Computed values

ZrO2 (polar orthorhombic, No. 29) doped with Zn and W on 6.25% and 6.25% of the cation sites respectively, no applied stress, one SQS realization with cell contents Zr28Zn2W2O64; r²SCAN+rVV10 (remark: not checked against measurements); calculated energy gap (counting any defect levels): 2.9 eV
antipolar orthorhombic (Pbca) HfO2 with La on 12.5% of the cation sites, Si on 6.25% of the cation sites and compensating vacancies on 3.12% of the O sites, stress-free, one quasi-random Hf26La4Si2O62 cell; r²SCAN+rVV10 (remark: not checked against measurements); calculated energy gap (counting any defect levels): 4.5 eV
Be and Si co-doped wurtzite AlN (4.17% and 4.17% of cation sites, respectively), no applied stress, one SQS realization with cell contents Al44Be2Si2N48; HSE06 on r²SCAN+rVV10 geometries (remark: this method missed its lab check); calculated energy gap (counting any defect levels): 5.5 eV
Pca2₁ Hf0.5Zr0.5O2:N (3.12% anion-site substitution, 1.56% of O sites vacant for charge compensation), (001) thin film, in-plane biaxial strain -2%, one Hf16Zr16O61N2 quasirandom supercell, homogeneous ferroelectric switching along the polar/spacer layer-exchange path; HSE06 on r²SCAN+rVV10 geometries; calculated energy gap (at the transition state): 4.4 eV
NbOI2-type TiOCl2 monolayer, polar input structure, geometry optimized; r²SCAN+rVV10 (remark: not checked against measurements; another form is lower than the polar one); calculated energy gap: 2.4 eV
perovskite cell of 8 PbTiO3 units with 4 of its titanium atoms replaced by zirconium, single special quasi-random cell, stress-free bulk, Cc; DD-PBE0 on r²SCAN+rVV10 geometries (remark: not checked against measurements); calculated energy gap: 3.7 eV
wurtzite ZnO with 8.33% Cd on the cation sublattice, (0001) thin film under +1% biaxial strain, one quasirandom Zn44Cd4O48 supercell; GGA-PBEsol (remark: the same calculation in HSE06 missed its lab check); calculated energy gap (counting any defect levels): 0.6 eV
Sr and Zr co-doped wurtzite AlN (25% and 25% of cation sites, respectively), zero stress, one Al24Sr12Zr12N48 SQS supercell, best unconstrained minimum-energy path found for switching 48 f.u.; HSE06 on r²SCAN+rVV10 geometries; calculated energy gap (at the transition state): 2.6 eV
HfO2 (polar orthorhombic, No. 29) doped with La and P on 6.25% and 6.25% of the cation sites respectively, zero pressure, single Hf28La2P2O64 SQS realization, uniform (no nucleation or domain walls) switching through the tetragonal phase; HSE06 on r²SCAN+rVV10 geometries (remark: the polar phase is strongly distorted; the tetragonal structure is no minimum here, so the path may pass by others); calculated energy gap (at the transition state): 5.8 eV
antipolar orthorhombic (Pbca) HfO2 with La on 6.25% of the cation sites and compensating vacancies on 1.56% of the O sites, clamped to the polar phase's (001) plane at -3% biaxial strain, in its own lowest orientation, one quasi-random Hf30La2O63 cell; GGA-PBEsol (remark: not checked against measurements); calculated energy gap (counting any defect levels): 3.6 eV
wz-Al0.75Sc0.25N with O impurities on 6.25% of anion lattice sites, compensated by vacancies on 2.08% of cation lattice sites, (0001) film, 0% biaxial strain, one Al35Sc12N45O3 SQS, lowest-barrier unconstrained switching path found, 48 f.u.; HSE06 on r²SCAN+rVV10 geometries; calculated energy gap (at the transition state): 4.5 eV
1L PbSnSSe (SnS-type, top Sn/Se, bottom Pb/S), polar input structure, geometry optimized; r²SCAN (remark: not checked against measurements); calculated energy gap: 1.5 eV